First-principles data

crystal & space group & method & ⟨d⟩ from the In site to its 8 NNs [Å] \\
\hline
HgIn2PbBr4 & C2/m & DFT-r2SCAN & 3.350 \\